In3Ga2AsSb4 (space group Imm2), (100) surface, 6.7 Å film by DFT-r2SCAN → mean nearest-neighbour (NN) spacing 2.697 Å, extent of the slab's atomic coordinates along the surface normal 5.194 Å, shortest nearest-neighbor distance 2.641 Å
tetragonal InSc2MgN (space group P4/mmm, #123), Va_Sc^0 center, 30 atoms per supercell, pure elements as reference by r2SCAN+D3(BJ) → energy of formation 3.6 eV
MgZn2S2Te (space group Imm2) by DFT (LDA) → theoretical Eg 1.0 eV
orthorhombic CuKS (space group Pnma, #62) by DFT-HSE06 → formation enthalpy -0.9 eV/atom
BaVRuO6 (space group P312), (11-20) surface, 10.2 Å film by HSE12 (remark: not the ground state) → maximum local spin moment 1.249 μ_B
orthorhombic MoSSe (space group Pmma, #51), freestanding sheet, 1-layer-thick film by HSEsol → ionisation energy 6.0 eV
tetragonal Al11ZnTi4 (space group P4mm, #99) by optB86b-vdW → density of states within about 0.4 eV of the Fermi energy 0.371 states/eV per atom
Sn2Al2Ba3, film with its surfaces parallel to the (100) planes, ca. 11 Å thick by DFT-PBEsol → theoretical Eg 0.0 eV
tetragonal Bi5AuCa8 (space group I-4, #82), Bi_Ca^0 center (site 2 of 2), 28-atom host supercell by DFT-HSE06 → theoretical largest energy gap near the Fermi level 0.276 eV, theoretical ε(lowest unoccupied) − ε(highest occupied) 0.276 eV, total spin moment ms of the cell 1 μ_B, maximum local spin moment 0.140 μ_B
tetragonal Sn2NiSrGe (space group I4mm, #107), Va_Sr^0 center, 25-atom host supercell by AM05 → density of states within about 0.4 eV of the Fermi energy 0.396 states/eV per atom
InGa4P5 (space group R3m) by MACE-MPA-0+D3(BJ) (machine-learned potential) → bulk modulus 80 GPa
orthorhombic CoYb3 (space group Pnma, #62) by DFT-HSE06 → density of states within about 0.4 eV of the Fermi energy 0.473 states/eV per atom
monoclinic SnSr2S3 (001) surface (space group C2/c, #15), 7.9 Å thick film by DFT-HSE06 → theoretical Eg 2.7 eV
cubic NiIrScY (110) surface (space group F-43m, #216), 4.6 Å thick film by DFT-PBEsol → E_vac − EF 3.2 eV
BiAsSe3, Va_Se^0 center (next to 3 As) in a sheet, 45-atom host supercell by DFT-HSE06 → theoretical largest energy gap near the Fermi level 1.091 eV
orthorhombic ordered AlAs0.5Sb0.5 (010) surface (space group Pmc2_1, #26), 7.2 Å thick film by DFT (LDA) → surface energy σ 0.6 J/m2
In2Si2O7 (space group C2/m), Zr substituting for In, 1 in 8 by DFT (LDA) (remark: doubtful: it includes the strain energy of another functional's geometry) → ΔE_sub -3.6 eV
tetragonal Ni3Pt2 (101) surface (space group I4/mmm, #139), 10.6 Å thick film by CHGNet 0.3.0 (machine-learned potential) → surface energy σ 1.6 J/m2
tetragonal MoZr5 (110) surface (space group P4/mmm, #123), 4.7 Å thick film by DFT-HSE06 → theoretical Eg 0.0 eV
1T-HfS2 (space group P-3m1, #164), Er_Hf center, 1 of 9 replaced by HISS → theoretical ε(lowest unoccupied) − ε(highest occupied) 0.000 eV
antiperovskite Cr3GaN (space group Pm-3m), P substituting for N, 1 in 8 by PBEsol+DMFT → largest screened d-shell local moment in the paramagnetic phase 0.909 μ_B, largest instantaneous d-shell moment m_inst 2.240 μ_B
CaPtGe (space group P21/c), (001) surface, 3.5 Å film by DFT-PBEsol → surface energy σ 1.3 J/m2
MgPd5Ag4 (space group P4/mmm), (101) surface, 9.3 Å film by DFT-PBEsol → E_vac − EF 4.6 eV
monoclinic Al3Ga2In3P8 (space group Cm, #8), Tl_In center (site 2 of 3), 1 of 6 replaced by DFT-PBEsol (remark: doubtful: it relaxed to a cell whose proportions differ from the given one's by over 8%) → ΔE_sub 0.9 eV